Crystal & Symmetry & Case & Method & Result \\
\hline
CsCuC2 & P4_2/mmc, tetragonal & phosphorus incorporated on the carbon sublattice, 1 out of 16 & DFT (LDA) & cell spin magnetic moment 0.943 μB; largest atomic spin magnetic moment 0.188 μB \\
TaMo3Ge4Si4 & Pm, monoclinic & gallium incorporated on the silicon sublattice (next to 3 Ge, 3 Mo, 2 Si and 1 Ta), dopant: Ga, 25% & vdW-DF-cx & near-Fermi-level density of states (DOS, window half-width ≈ 0.4 eV) 0.414 states/eV per atom \\